{"compound": "gaseous InF3(SMe2)", "system": "name: (dimethyl sulfide)trifluoroindium", "method": "ωB97M-V//ωB97X-D3(BJ)", "In(5s) character of the attached electron's orbital at the anion's equilibrium geometry [%]": 48, "In(5p) character of the attached electron's orbital at the anion's equilibrium geometry [%]": 23, "F(2p) character of the attached electron's orbital at the anion's equilibrium geometry [%]": 21, "fraction of the excess-electron orbital not spanned by the occupied free-atom shells at the anion equilibrium geometry [%]": 5, "root-mean-square radius of the excess electron's orbital at the optimized anion geometry [angstrom]": 1.9}
{"compound": "gaseous InFCl2", "system": "name: dichlorofluoroindium", "method": "ωB97M-V//ωB97X-D3(BJ)", "In(5s) character of the attached electron's orbital at the anion's equilibrium geometry [%]": 43, "Cl(3p) character of the attached electron's orbital at the anion's equilibrium geometry [%]": 23, "In(5p) character of the attached electron's orbital at the anion's equilibrium geometry [%]": 20, "F(2p) character of the attached electron's orbital at the anion's equilibrium geometry [%]": 6, "fraction of the excess-electron orbital not spanned by the occupied free-atom shells at the anion equilibrium geometry [%]": 7, "root-mean-square radius of the excess electron's orbital at the optimized anion geometry [angstrom]": 2.0}
{"compound": "gaseous InCl2(dmae)", "system": "name: dichloro(2-dimethylaminoethoxo)indium", "method": "ωB97M-V//ωB97X-D3(BJ)", "In(5s) character of the attached electron's orbital at the anion's equilibrium geometry [%]": 41, "In(5p) character of the attached electron's orbital at the anion's equilibrium geometry [%]": 22, "Cl(3p) character of the attached electron's orbital at the anion's equilibrium geometry [%]": 22, "O(2p) character of the attached electron's orbital at the anion's equilibrium geometry [%]": 6, "fraction of the excess-electron orbital not spanned by the occupied free-atom shells at the anion equilibrium geometry [%]": 5, "root-mean-square radius of the excess electron's orbital at the optimized anion geometry [angstrom]": 2.2}